First-principles data

## monoclinic As$_2$Se$_3$ (No. 12)
HSE06 with spin-orbit coupling where it matters, averaged at 300 K, over all directions results
average hole effective mass (HSE06): 0.61 m_e